| formula | space group | system | theory | transition level ε(+2/0) measured from the VBM [eV] | transition level ε(+2/0) measured down from the CBM [eV] |
|---|---|---|---|---|---|
| TiGe2O6 | C2/c | O vacancy, site 8f at 0.13 0.52 0.44 | DD-RSH-CAM | 4.30 | 2.84 |